{"formula": "C(100)-(2×1):H diamond, one H per dimer atom, loaded with 3.0 adsorbed HCl per nm²", "case": "surface area of 1.01 nm² per cell", "xc": "HSE06//r2SCAN+rVV10", "remark": "a rebuilt layer, which a real surface needn't reach; r2SCAN+rVV10 missed its lab check on level shifts", "highest occupied energy level in the top half of the slab with respect to vacuum [eV]": -5.62, "vacuum-referenced CBM projected on the upper half of the slab [eV]": -1.07}
{"formula": "amorphous Ga-Zn oxide (Ga:Zn = 2:1)", "case": "O atom (bonded to 3 Ga; 3.04 Å from the defect) at interstitial H (charge -1; as H on metal; nearest metals Ga at 1.5 Å, Zn at 2.4 Å, Ga at 2.5 Å, Ga at 2.9 Å and Ga at 3.3 Å)", "xc": "DFT (r2SCAN)", "remark": "not checked against measurements; a learned potential made the glass; usually not the lowest form at this charge; without the cell's charged background, about 0.2 eV higher per unit of positive charge; with the core hole its sign may differ", "O 1s XPS binding energy shift (initial-state approximation) referenced to the mean of all O sites in the defect-free film [eV]": -0.31, "initial-state O 1s core-level shift (CLS) from the same atom's binding energy in the pristine structure [eV]": 0.07}
{"formula": "perovskite CaTiO₃ with 2 Ca replaced by Bi and 2 Ti by Sc in a supercell of 8 formula units", "case": "one quasirandom arrangement, vanishing stress tensor, sp. gr. P1", "xc": "r2SCAN+rVV10", "remark": "not checked against measurements", "mean bond distance around Bi [angstrom]": 2.389, "d_min of Bi bonds [angstrom]": 2.255, "ECN of Bi": 6.1, "maximum deviation of bismuth from its ideal crystallographic position [angstrom]": 0.40, "mean bond distance around Ca [angstrom]": 2.459, "d_min of Ca bonds [angstrom]": 2.304}
{"formula": "amorphous In-Ga-Zn-O (In:Ga:Zn = 10:1:1)", "case": "In atom (bonded to 5 O; 2.46 Å from the defect) at two interstitial H from a split H2 (charge 0; as one H on metal and a hydroxyl; the metals nearest to either H are In at 1.9 Å, In at 2.0 Å, In at 2.5 Å, In at 2.6 Å and In at 2.7 Å)", "xc": "DFT (r2SCAN)", "remark": "not checked against measurements; a learned potential made the glass; with the core hole its sign may differ", "In 1s XPS binding energy shift (initial-state approximation) referenced to the mean of all In sites in the defect-free film [eV]": 0.78, "initial-state In 1s core-level shift (CLS) from the same atom's binding energy in the pristine structure [eV]": 0.56}
{"formula": "atomic H adsorbed on Si-terminated MnP-type RhSi(011) (axes b < a < c) precovered with 12.6 H per nm²", "case": "1.58 nm² cell", "xc": "optB88-vdW//rev-vdW-DF2", "remark": "the same calculation in rev-vdW-DF2 missed its lab check on clean surfaces", "formation energy with H₂(g) as the reference state [eV]": 0.15, "E_ads − E_ads(clean surface), positive if weaker [eV]": 0.47}
{"formula": "Ga/Lu co-substituted AlN in the layered hexagonal phase, kept flat, with cation-site fractions of 4.17% and 4.17%, respectively", "case": "zero external stress, random alloy modelled by one Al₄₄Ga₂Lu₂N₄₈ SQS", "xc": "DFT (r2SCAN)", "remark": "not checked against measurements", "ΔE vs. wurtzite (B4) [meV per formula unit]": 237.2}
{"formula": "single adsorbed silver atom on (111)-oriented nickel strained 1.5% in biaxial tension", "xc": "transition-state theory on r2SCAN+rVV10 with RPBE's prefactor", "remark": "not checked against measurements; only a scale, as the barrier is under 3 kT", "k_hop per path along the easiest direction (T = 25 °C) [s⁻¹]": 9e+10, "k_hop per path along the easiest direction (T = 100 °C) [s⁻¹]": 1.5e+11, "k_hop per path along the easiest direction (T = 250 °C) [s⁻¹]": 2.6e+11, "k_hop per path along the easiest direction (T = 400 °C) [s⁻¹]": 3.5e+11}
{"formula": "O(2×1)/W(110) with threefold-hollow adsorption at θ_O = 0.5", "case": "N atom (in C6H18N3Ti; bonded to 2 C and Ti, and to W of the surface) of the adsorbed product of the step Ti(NMe2)4 → Ti(NMe2)3* + NMe2*, 0.88 nm⁻² coverage", "xc": "r2SCAN ΔSCF on r2SCAN+rVV10 geometries", "remark": "not checked against measurements; the product may have lower forms", "N 1s binding energy shift with respect to N bound to 2 C and one Ti in gas-phase TDMAT (work function of the adsorbate-free surface added) [eV]": 0.48, "initial-state part of the N 1s shift (relative to N bonded to 2 C and Ti in gaseous Ti(NMe2)4, after adding the adsorbate-free surface's work function) [eV]": 2.55, "final-state (screening) part of the N 1s shift (relative to N bonded to 2 C and Ti in gaseous Ti(NMe2)4, after adding the adsorbate-free surface's work function) [eV]": -2.07}
{"formula": "hexagonal La₂O₃", "sg": "No. 164", "case": "Sb(La), charge -1, spin 1/2, about Cs symmetry, nucleus: O with 1 Sb at 2.16 Å and 3 La at 2.34 to 2.48 Å, 2.16 Å from the atom with the most spin, mean of 2 alike", "xc": "hybrid DFT (HSE06)", "remark": "this charge is never the stable one", "¹⁷O HFC principal value Aii (lowest in magnitude) [MHz]": -14.1, "¹⁷O principal hyperfine coupling constant (middle by magnitude) [MHz]": -14.6, "largest-magnitude principal value of the ¹⁷O hyperfine tensor [MHz]": -52.1, "core-polarization contribution to the ¹⁷O isotropic hyperfine coupling constant [MHz]": 10.2}
{"formula": "a-In₂O₃", "case": "In atom (bonded to 5 O; 3.53 Å from the defect) at an O vacancy holding two H (charge 0; as two H on metals; the missing O was bonded to 4 In; nearest metals In at 2.0 Å, In at 2.2 Å, In at 2.3 Å, In at 2.4 Å and In at 3.3 Å)", "xc": "LAK on r2SCAN geometries", "remark": "such values missed their lab check, which had only other elements; a learned potential made the glass", "¹¹⁵In quadrupolar coupling constant C_Q [MHz]": 237}
{"formula": "five-coordinate site of α-AlF₃(011̄2)", "case": "ligand transfer F* + SOCl2 → Cl* + SOFCl, which hands Cl to a top Al atom (originally bonded to 5 F), surface area of 1.92 nm² per cell", "xc": "HSE06-D3(BJ)//r2SCAN+rVV10", "remark": "not checked against measurements; the ligand ends on another atom", "E_rxn, isolated reactants to isolated products [eV]": 0.23, "desorption energy of the product molecule [eV]": 0.14}
{"formula": "monoclinic ZrO2", "sg": "P21/c", "case": "Al on Zr's site next to Ge on Zr's site, in its lowest form at each charge", "xc": "DFT (r2SCAN)", "remark": "not checked against measurements", "V_rel (q = -3, EF = VBM) [Å³]": 10.4, "V_rel (q = -3, EF = CBM) [Å³]": 10.0, "strain derivative of the defect formation energy, dE_f/dε, for biaxial tension in the (001) plane, q = -3, EF at the VBM [meV/%]": -40, "linear coefficient of E_f(ε) for uniaxial stress in the [100] direction, ε > 0 in tension, charge state -3, εF at the VBM [meV/%]": -190}
{"formula": "fluorinated monoclinic HfO₂(1̄11) surface (18.3 F/nm²)", "case": "C atom (bonded to 3 H, and to Hf of the surface) of intact adsorbed InMe3, 0.76 nm⁻² coverage", "xc": "r2SCAN ΔSCF on r2SCAN+rVV10 geometries", "remark": "its lab check passed, but had no case like this; the surface is metastable, as it has a lower form; partly dissociated, with a bond stretched by over 18%; at best metastable, as a reacted form is lower; a bond of the surface opens", "BE(C 1s) relative to E_vac of the surface prior to adsorption (single-line experimental calibration) [eV]": 289.97}
{"formula": "the reaction TiCpCl* → Ti(Cp)* + Cl* on Si/Ti-terminated Ti5Si3(0001)", "xc": "r2SCAN+rVV10//rev-vdW-DF2", "remark": "the same calculation in rev-vdW-DF2 missed its lab check; run without spin, with rev-vdW-DF2's change with spin added; the program warned about an electronic state", "activation energy from the adsorbed reactant [eV]": 0.50}
{"formula": "amorphous In-Ga-Zn-O (In:Ga:Zn = 1:1:4)", "case": "O atom (bonded to 1 Ga and 4 Zn; to 1 Ga and 3 Zn without the defect; 3.39 Å from the defect) at an O vacancy holding one H (charge -1; as H on metal; the missing O was bonded to 1 Ga and 2 Zn; nearest metals Zn at 1.4 Å, Ga at 1.8 Å, Zn at 2.0 Å, Zn at 3.4 Å and In at 3.6 Å)", "xc": "LAK on r2SCAN geometries", "remark": "such values missed their lab check; a learned potential made the glass; it may ionize in a larger cell; metals trap two of the electrons, and in HSE06 such forms are almost never as stable as charge +1", "¹⁷O C_Q [MHz]": 3.10}
{"formula": "amorphous In-Ga-O with In:Ga = 2:1", "case": "O atom (bonded to 2 In and 1 Ga at 1.79 to 2.13 Å), quenched sample no. 3, free of defects", "xc": "LAK on r2SCAN geometries", "remark": "such values missed their lab check; a learned potential made the glass", "¹⁷O C_Q [MHz]": 4.73}